| compound | symmetry | system | functional | remark | result |
|---|---|---|---|---|---|
| RhAl | Pm3̄m, no. 221 | germanium impurity atoms dissolved, element-rich limits at μi = μi(pure element) or where a vacancy formation energy reaches zero, other compounds neglected | RPBE on r2SCAN geometries | the same calculation in r2SCAN missed its lab check; this route is in doubt | equilibrium Ea for Rh-vacancy-assisted diffusion from the ground-state site, Rh-rich 7.95 eV; Rh-rich equilibrium activation enthalpy of diffusion via V_Al, with its most stable site as the zero of energy 1.68 eV; Al-rich equilibrium activation enthalpy of diffusion via V_Rh, with its most stable site as the zero of energy 3.19 eV; equilibrium Ea for Al-vacancy-assisted diffusion from the ground-state site, Al-rich 3.26 eV |
| RhSi | Pnma, no. 62 | zirconium impurity atoms dissolved, element-rich limits at μi = μi(pure element) or where a vacancy formation energy reaches zero, other compounds neglected | PBEsol on r2SCAN geometries | the same calculation in r2SCAN missed its lab check; may not be converged with the cell's size; this route is in doubt | equilibrium Ea for Rh-vacancy-assisted diffusion from the ground-state site, Rh-rich 6.90 eV; Si-rich equilibrium activation enthalpy of diffusion via V_Rh, with its most stable site as the zero of energy 3.39 eV |